r2SCAN predicts that CsTaN2O8 in C2/m (remark: doubtful) has a m_h* (harmonic average over directions) of 3.256 m_e.
r2SCAN gives ScInAlN3 in #156 (-2.4% uniaxial strain along [0001]) a m_h* (harmonic average over directions) of 0.577 m_e, a strain energy per atom of 3.477 meV/atom and a uniaxial stress σ (positive in tension) of -3.060 GPa.
PBEsol predicts that RaAs2O6 in #162 (+2.4% uniaxial strain along [1-100]) (remark: doubtful) has a m_h* (harmonic average over directions) of 2.191 m_e.
r2SCAN gives Ag3InAl2Se6 in I-4 (at 2 GPa) a m_h* (harmonic average over directions) of 0.438 m_e.
r2SCAN+D3(BJ) gives CSe2 in Pbcn (remark: doubtful) a m_h* (harmonic average over directions) of 0.799 m_e.
PBEsol predicts that In5Ga3Se8 in #6 has a m_h* (harmonic average over directions) of 0.405 m_e.
LDA gives BeZnSe2 in #26 a m_h* (harmonic average over directions) of 0.385 m_e.
rMGGAC gives Cs3NaS4 in Immm a m_h* (harmonic average over directions) of 1.423 m_e.